r2SCAN+SOC gives tetragonal Sc4IrZn3 (No. 123) a formation energy of -0.62 eV/atom. DFT (r2SCAN) gives orthorhombic ZrPdIn (No. 63) a formation energy of -0.62 eV/atom. r2SCAN-L gives tetragonal YRh2PtB (No. 123) a formation energy of -0.84 eV/atom. PET-OMat-S (machine-learned potential) gives orthorhombic Cd2HgZnSTe3 (No. 38) a formation energy of -0.37 eV/atom. DFT (r2SCAN) gives orthorhombic Ti2PtPdSi2 (No. 31) a formation energy of -0.98 eV/atom. LAK predicts that tetragonal Hf2TiNbGe2 (No. 115) (remark: doubtful: it includes the strain energy of another functional's geometry) has a formation energy of -0.65 eV/atom. optPBE-vdW gives monoclinic Rb2HOBr (No. 11) a formation energy of -1.67 eV/atom. mBEEF predicts that tetragonal TiNiAl2 (No. 123) has a formation energy of -0.52 eV/atom. WC gives orthorhombic HfTaW2Si2 (No. 42) (remark: doubtful: it includes the strain energy of another functional's geometry) a formation energy of -0.39 eV/atom. mBEEF predicts that rhombohedral Pb4CdSTe4 (No. 166) has a formation energy of -0.41 eV/atom. DFT-PBEsol predicts that TaRh3Zn2 (P4/mmm) has a formation energy of -0.50 eV/atom. DFT (LDA) gives ZnSnSSe (R-3m) (remark: doubtful: it includes the strain energy of another functional's geometry) a formation energy of -0.42 eV/atom.